First-principles data

crystal; symmetry; functional; remark; result
Cs2(SH)I; P21/m, no. 11; r2SCAN+rVV10; -; "electrons per atom (filled shells, Cs 5p) 6.0; band centre from the valence band top (filled shells, Cs 5p) -7.68 eV; electrons per atom (filled shells, H 1s) 0.9; band centre from the valence band top (filled shells, H 1s) -7.52 eV; electrons per atom (filled shells, S 3p) 5.0; band centre from the valence band top (filled shells, S 3p) -0.97 eV"
Li2Fe(AsO4)(CO3); P21/m, no. 11; r2SCAN+U; -; "electrons per atom (filled shells, As 4p) 1.2; band centre from the valence band top (filled shells, As 4p) -5.24 eV; electrons per atom (filled shells, O 2p) 5.0; band centre from the valence band top (filled shells, O 2p) -3.08 eV"
Sr2IrAgN; P4/mmm, no. 123; r2SCAN; -; "absorption of a small sphere in water (400 to 700 nm) 24 μm²/μm³; absorption of a small sphere in water (700 to 1350 nm) 5.9 μm²/μm³"
Mn2PdPt3; Pmc21, no. 26; r2SCAN; -; energy of formation -0.56 eV per atom
PtO2(O2); C2/m, no. 12; r2SCAN+rVV10; -; mean electron mass 2.90 electron masses
ScGaF6; Fm-3m, no. 225; r2SCAN; -; "electrons per atom (filled shells, Sc 3d) 1.0; band centre from the valence band top (filled shells, Sc 3d) -2.11 eV; electrons per atom (filled shells, Ga 4s) 0.4; band centre from the valence band top (filled shells, Ga 4s) -5.12 eV; electrons per atom (filled shells, Ga 4p) 0.5; band centre from the valence band top (filled shells, Ga 4p) -3.05 eV"
K4AsBr; I41/amd; r2SCAN+rVV10; -; "nearest neighbours (K–As) 3.31 Å; nearest neighbours (K–Br) 3.46 Å"
HoErCF2; P3m1, no. 156; r2SCAN shifted to the HSE06 gap; 4f levels left out; "calculated onset above band gap 0.21 eV; onset of direct absorption at 10 per μm 2.29 eV; direct absorption at 589 nm 0.00 per μm; efficiency of an ideal solar cell 0.5 μm thick by direct absorption 17.1 %"
Ba2Ni2Ga3; C2/m; r2SCAN; -; "field gradient Vzz (Ba) -23.6 ×10²¹ V/m²; field gradient's asymmetry (Ba) 0.50; quadrupole coupling size (Ba) 135 MHz; highest NQR line (Ba) 70.2 MHz; field gradient Vzz (Ni) 2.59 ×10²¹ V/m²; field gradient's asymmetry (Ni) 0.93"
CuAsTe; Pnma, no. 62; r2SCAN; -; states at Fermi level with spin-orbit coupling 0.17 per eV per atom
Tl2SnBr6; I4/m, no. 87; r2SCAN+rVV10 shifted to the HSE06 gap; -; "refractive index at long wavelengths 2.15; electronic permittivity 4.61; refractive index at 589 nm 2.26; birefringence at long wavelengths 0.004; birefringence at 589 nm 0.019; onset of direct absorption at 1 per μm 2.58 eV"
EuPtIn4; Cmcm, no. 63; r2SCAN; -; "log moment slope with log volume 0.02; hydrostatic bulk modulus 66.1 GPa"
Ta2V2Mo3; C2/m; r2SCAN; -; "mean Bader charge (Ta) 0.22 e; mean Bader charge (V) 0.54 e; mean Bader charge (Mo) -0.51 e"
Rb2TcI2Br4; C2/m, no. 12; r2SCAN+rVV10; -; "electron mass (along b) 2.7 m_e; electron mass (along c) 2.8 m_e; electron mass (normal to the bc plane) 13 m_e"
Ba2CuUS5; Cmc21, no. 36; HSE06; -; calculated band gap 1.09 eV
Y5SbS4; Immm, no. 71; r2SCAN; -; "wavelength (dip in reflectance) 480 nm; reflectance (dip in reflectance) 14 %"